When a Mn_Co center (site 1 of 3) in hafnium cobalt boride Hf2Co5B4 (Fmmm) (sublattice concentration 1/15) is calculated with DFT (PBEsol), the N(E) within ~0.4 eV of E_F is 0.533 states/eV per atom.